CrN₂H₆F₃ (C2/m); r2SCAN+rVV10; atomic volume: 8.1 A^3/atom
Y₄Se₃ (Pm3̄m); r²SCAN; atomic volume: 26.3 A^3/atom
TlCs₅Te₃ (Cm); PBE; atomic volume: 57.5 A^3/atom
Fe₂ZrSiB (Cmcm); r²SCAN; atomic volume: 12.9 A^3/atom